NbAgCu<sub>4</sub> (F-43m) by HSE -> min. optical phonon freq. at Γ (imag. as negative) 92.71 cm^-1